First-principles data

MVS run on NaRhF6 in R-3 finished: net magnetization = 0.25 μB per atom
DFT-HSE06 run on K3NiO2 in P4_2/mnm, (110) in-plane biaxial strain of -2% finished: net magnetization = 0.17 μB per atom
AM05 run on hexagonal FeGe, uniaxial [11-20] strain of +2.4%, laterally clamped finished: net magnetization = 0.63 μB per atom [observed: unstrained FeGe (B20, P213): saturation moment per atom 0.5 μB (bulk, field-saturated helimagnet)]
DFT-HSE06 run on super-tetragonal BiFeO3, +1.2% strain applied along the [110] axis finished: net magnetization = 0.00 μB per atom [observed: BiFeO3 (perovskite): saturation moment per atom 0.01 μB (in a saturating field, 5 K, weak ferromagnetism of canted antiferromagnet, epitaxial film, SQUID magnetometry)]
DFT-PBEsol run on Fe2CoB2 in Immm, under 10 GPa finished: net magnetization = 0.71 μB per atom
DFT (LDA) run on MnPd2Sb in Fm-3m, using the MnNi2Sb cell parameters finished: net magnetization = 0.92 μB per atom [observed: unstrained MnPd2Sb (phase not stated): saturation moment per atom 1.1 μB]
DFT-r2SCAN run on AcRuCoO6 in P312, -3% biaxial strain in (10-10), no Poisson relaxation finished: net magnetization = 0.22 μB per atom
DFT-r2SCAN run on PdAu5Ni4 in Cmmm finished: net magnetization = 0.29 μB per atom
DFT-PBEsol run on Y2Fe3Al in R-3m finished: net magnetization = 0.00 μB per atom
r2SCAN+rVV10 run on Ni3Au in P63/mmc, on the lattice of Ni3In finished: net magnetization = 0.51 μB per atom [observed: unstrained Ni0.75Au0.25 (alloy, Fm-3m): saturation moment per atom 0.32 μB (quenched solid solution, from saturation magnetisation extrapolated to 0 K)]
DFT-PBEsol run on NdCuSi in P4/nmm finished: net magnetization = 1.17 μB per atom
rev-vdW-DF2 run on Fe7Pt3PdNi3 in P4mm, using the Fe7Co3PdNi3 cell parameters finished: net magnetization = 1.54 μB per atom
DFT-HSE06 run on B2 NiMn in Pm-3m, +1% biaxial strain in (001), no Poisson relaxation finished: net magnetization = 2.50 μB per atom
DFT-r2SCAN run on ZrV2Te4 in C2/m (remark: not the ground state) finished: net magnetization = 0.68 μB per atom
DFT-PBEsol run on CaFeSb2O6 in R3 finished: net magnetization = 0.40 μB per atom
LDA+SOC run on HgFe in P4/mmm (remark: not the ground state) finished: net magnetization = 0.00 μB per atom